First-principles data

Formula; Space group; Case; Functional; Remark; Result
sodium lithium oxide (Na2LiO3); Cm; -; PBEsol+D3(BJ); -; calculated bandgap 1.71 eV
Ti3Ir2CuGa2Al; Amm2; -; optB88-vdW; -; calculated bandgap 0.00 eV
intermetallic Ti3Mo2; I4/mmm; -; PBEsol; -; "polarization-averaged intraband plasma energy 5.569 eV; ab-plane unscreened plasma frequency 5.877 eV; c-axis unscreened plasma energy 4.893 eV; ρ × λ (directional average) 5.749 10⁻¹⁶ Ω m²; basal-plane resistivity scaling figure of merit (ρ0λ) 4.913 10⁻¹⁶ Ω m²; out-of-plane (c-axis) ρλ product 8.716 10⁻¹⁶ Ω m²"
InAl2P2Sb; Cm; uniaxially strained by +1.2% along [100]; PBEsol; -; "lowest Γ-point phonon frequency excluding acoustic modes (imaginary reported as negative) 65.08 1/cm; mean κ_lat (T = 300 K) 18.39 W/m-K; orientation-averaged phonon thermal conductivity at room temperature for isotopically pure material 18.50 W/m-K"
ordered In0.75Al0.25Sb; P-4m2; -; PBEsol; -; mean atomic volume 33.1 Å³/atom
cesium magnesium thallium fluoride (CsMgTlF4); I4mm; -; PET-MAD-S 1.6 (machine-learned potential); -; "elastic stiffness c44 3.72 GPa; ν_VRH 0.348"
LiZn2GaS4; I-42m; at 5 GPa; r2SCAN+D4; -; mean atomic volume 18.2 Å³/atom
LiAg2Ga3O6; C2/m; -; r2SCAN; -; static dielectric constant ε0 11.1
sodium gallium tin oxide (NaGaSnO4); I-4; cell parameters taken from NaGaGeO4; PBEsol; -; calculated bandgap 2.40 eV
silver indium bismuth sulfide (AgIn2BiS2); I-4m2; -; PBEsol; -; mean atomic volume 28.1 Å³/atom
intermetallic Pd2Cd5Ag; Cmmm; -; PBEsol; -; compression modulus 110 GPa
barium lanthanum copper germanide (BaLaCu2Ge2); P4mm; -; PBEsol; -; resistivity ρ at 300 K 53.2 uOhm cm
intermetallic W2RuCu; Cmmm; -; PBEsol; without LO-TO splitting; highest Γ-point phonon frequency 241 1/cm
zirconium rhodium germanide (Zr2RhGe); P21/m; -; SevenNet-0 (machine-learned potential); -; mean atomic volume 19.0 Å³/atom
KAsS2; P-3m1; -; PBEsol; -; "lowest Γ-point phonon frequency excluding acoustic modes (imaginary reported as negative) 46.02 1/cm; average high-frequency dielectric constant 10.15; strong optical absorption onset E_onset at 10 μm⁻¹ 1.894 eV; reflectance at 589 nm 40.92 %; n(589 nm) 4.474; imaginary refractive index (589 nm) 0.574"
ordered CuIn0.5Al0.5O2; P2/m; -; PBEsol; -; "mh* (harmonic average over directions) 1.146 m_0; shear modulus (VRH average) 54.72 GPa; VRH-averaged elastic modulus E 146.9 GPa; ν_VRH 0.342; polycrystalline longitudinal sound velocity 6.231 km s⁻¹"